{"formula": "hydrogen interstitial (H_i) in a-In-Si-Zn-O with In:Si:Zn = 3:1:2", "xc": "HSE06", "remark": "a learned potential made the glass; not checked against measurements; the RPA puts such levels lower in energy; some of its traps are shallow in r2SCAN, and may ionise in a larger cell", "site-to-site standard deviation of the +1/-1 thermodynamic transition level [eV]": 0.26, "SD of the (+1/-1) CTL over sites, with any downhill hop taken in both charge states [eV]": 0.25}
{"formula": "O vacancy occupied by a single H atom in amorphous In-Ga-Mg-O (In:Ga:Mg = 1:1:1)", "xc": "DD-PBE0", "remark": "a learned potential made the glass; not checked against measurements; some of its traps are shallow in r2SCAN, and may ionise in a larger cell", "site-to-site standard deviation of the +1/-1 thermodynamic transition level [eV]": 0.31, "SD of the (+1/-1) CTL over sites, with any downhill hop taken in both charge states [eV]": 0.29}
{"formula": "oxygen interstitial (O_i) in a-In-Ga-Zn-O with In:Ga:Zn = 5:1:6", "xc": "r2SCAN", "remark": "a learned potential made the glass; not checked against measurements, and a related check on crystals missed", "site-to-site standard deviation of the 0/-2 thermodynamic transition level [eV]": 0.12}
{"formula": "interstitial hydrogen in amorphous indium hafnium oxide (In:Hf = 5:1)", "xc": "HSE06", "remark": "a learned potential made the glass; not checked against measurements; the RPA puts such levels lower in energy", "width (standard deviation) of the distribution of (+1/-1) transition levels over sites (charge -1 limited to the hydride form) [eV]": 0.18}